Within PET-MAD-S 1.6 (machine-learned potential), CaN6Zr5 (C2/m, #12) is found to have a formation energy from the elements of -1.9 eV atom⁻¹. A neutral Te interstitial in In2HgTe2 (P-1) (30-atom cell) was studied in HSE06 (remark: doubtful: a label or description may not fit the structure that was computed), where its density of electronic states g(E) within roughly 0.4 eV on either side of the Fermi level equals 0.290 states/eV per atom. Within r2SCAN, a neutral zinc-site vacancy (V_Zn) (site 1 of 2) in GaGeRu4Zn2 (P4/mmm, #123) (supercell size: 32 atoms, reference: pure elements) is found to have a formation energy of 2.0 eV. Within HSE06, a neutral aluminum-site vacancy (V_Al) (site 5 of 5) in Al5InN4P2 (Cm, #8) (36-atom supercell) is found to have a density of electronic states g(E) within roughly 0.4 eV on either side of the Fermi level of 0.097 states/eV per atom. Within HSE06, the Co3Fe2Ge (10-10) surface (P-3m1, #164) (3.4 Å thick) (remark: doubtful: the cells may be in different spin or electronic states, so their differences needn't come from the stated change) is found to have an E_vac − E_F of 4.0 eV. the CuGe2P3 (010) surface (Cc, #9) (11.3 Å thick) was studied in PBEsol (remark: doubtful), where its E_vac − E_F equals 4.7 eV. CoPdGe4 (R-3m) was studied in r2SCAN-L, where its density of electronic states g(E) within roughly 0.4 eV on either side of the Fermi level equals 0.385 states/eV per atom. Within r2SCAN, a neutral barium-site vacancy (V_Ba) (3-fold site) in Ba9In4 (P-1, #2) (26-atom supercell) is found to have a density of electronic states g(E) within roughly 0.4 eV on either side of the Fermi level of 1.111 states/eV per atom. Within PBEsol, the (100) surface of CaNiSiGe2 (I4mm) (6.3 Å film) is found to have an E_vac − E_F of 4.2 eV. the ClHORb2 (010) surface (P2_1/m, #11) (6.6 Å thick) was studied in HSE06, where its electron affinity (EA) equals 1.1 eV. Within PET-OMAD-S (machine-learned potential), Ga7Al3 (C2/m) (remark: doubtful: it relaxed to a cell whose proportions differ from the given one's by over 8%) is found to have a G_H of 6.30 GPa, an E_VRH of 18.26 GPa, a Poisson's ratio (Voigt–Reuss–Hill average) of 0.450, an isotropic aggregate V_P of 3.534 km s⁻¹, an aggregate shear-wave velocity V_S of 1.066 km s⁻¹ and a Debye temperature (elastic) of 140.5 K. Cl6Cs2NaU (Fm-3m, #225) was studied in PBEsol+SOC, where its calculated E_gap equals 0.4 eV. MnPd2Pt2Zn3 (Pmmm, #47) was studied in r2SCAN+rVV10, where its magnetization M equals 0.6 μB/atom. Within rVV10+SOC, the Ag2Au6Zn3 (100) surface (C2/m, #12) (9.2 Å thick) is found to have a specific surface energy of 1.1 J/m2. Within HSE06, CuFeSb (P4/nmm, #129) (remark: doubtful: it includes the strain energy of another functional's geometry) is found to have a formation energy from the elements of 0.0 eV atom⁻¹. Within HSE06, the NPtV3 (100) surface (C2/m, #12) (8.8 Å thick) (remark: doubtful: it includes the strain energy of another functional's geometry) is found to have a specific surface energy of 2.7 J/m2. AlCuZr (P-6m2, #187) was studied in r2SCAN, where its calculated E_gap equals 0.0 eV. Within r2SCAN+rVV10, a zinc-for-nickel substitution (Zn_Ni) (site 3 of 3) in GeMn2Ni5 (Pbam, #55) (1-in-20 replacement) is found to have a density of electronic states g(E) within roughly 0.4 eV on either side of the Fermi level of 0.416 states/eV per atom, a DOS spin polarization near E_F of -16.20 %, a total magnetic moment per cell of 41.22 μB and a maximum site-projected spin moment of 3.774 μB. AlCo2Cu2GaTi2 (P-4m2, #115) was studied in PBEsol, where its density of electronic states g(E) within roughly 0.4 eV on either side of the Fermi level equals 0.760 states/eV per atom. Within PBEsol, a nitrogen-for-oxygen substitution (N_O) (site 4 of 4) in B2Ga2O7Sr (Cmcm, #63) (7.14% N substitution) is found to have a calculated width of the largest electronic gap close to E_F of 2.897 eV and a calculated energy separation between the highest filled and lowest empty states of 0.322 eV. A neutral copper-site vacancy (V_Cu) (site 1 of 5) in Cu5Si (Cm, #8) (supercell size: 36 atoms, chemical potential limit: Cu-rich) was studied in PBEsol, where its formation energy equals 0.8 eV. Fe2GeSc4Si3 (Cm, #8) was studied in r2SCAN, where its mean atomic volume equals 16 Å³ per atom. the MgPd4Sn2Sr (11-20) surface (R-3m, #166) (11.3 Å thick) was studied in rev-vdW-DF2 (remark: doubtful: it includes the strain energy of another functional's geometry), where its specific surface energy equals 1.0 J/m2. Within r2SCAN, the Au4RuSc5 (110) surface (P4/mmm, #123) (9.3 Å thick) is found to have an E_vac − E_F of 3.7 eV.